Simulation summary

r²SCAN+rVV10 gives the (011) facet of antipolar orthorhombic Hf0.5Zr0.5O2 (Pbca) (long axis a, with water at a chemical potential of -1.0 eV from a free molecule's energy at 0 K, lowest termination found) (remark: not checked against measurements) a θ_H2O of 8.2 H2O per nm².
r²SCAN+rVV10 predicts that the (001) surface of rutile (P42/mnm) GeO2 (with water at a chemical potential of -1.0 eV from a free molecule's energy at 0 K, lowest termination found) (remark: not checked against measurements) has a θ_H2O of 10.3 H2O per nm².